Computed values

amorphous-phase InGaZnO4, O atom (bonded to 2 In and 1 Ga; 3.40 Å from the defect) at interstitial H (charge +1; as a hydroxyl; nearest metals Ga at 2.4 Å, Zn at 2.5 Å, In at 2.7 Å, Ga at 2.8 Å and In at 3.1 Å) / DFT-r2SCAN (remark: not checked against measurements; a learned potential made the glass; without the cell's charged background, about 0.2 eV higher per unit of positive charge; with the core hole its sign may differ) / ΔE_B(O 1s, initial state) with respect to the pristine-film O average -0.21 eV / initial-state contribution to the O 1s binding energy shift, referenced to the same atom with no defect present 0.16 eV